Computed values

- hexagonal LiMnBO3, neutral O-site vacancy (site 1 of 3), 36-site supercell: DFT-HSE06 (remark: not the ground state) average displacement of first-nearest-neighbor atoms away from the defect site -0.230 Å, largest host-atom relaxation distance 0.321 Å
- SmCoGe in Pnma, (100) surface, 3.6 Å film: DFT-PBEsol (remark: doubtful) density of states N(E) averaged over approximately EF ± 0.2 eV 3.696 states/eV per atom, spin polarization P close to the Fermi level 86.32 %, highest spin moment of any atom 5.454 μB